Formula	Case	Method	Remark	Stable charge with the Fermi level at the VBM of monolayer MoS2 [e]	Stable charge with the Fermi level at the CBM of monolayer MoS2 [e]
Mo vacancy near the interface of amorphous HfO<sub>2</sub> on monolayer MoS<sub>2</sub>	3.0 Å into the 2D MoS<sub>2</sub> monolayer from interface 1, 6 S nearest neighbours	HISS	one site in one model; shallow levels aren't counted; includes a wider rearrangement of the stack; the carrier is trapped on other atoms nearby	3	-2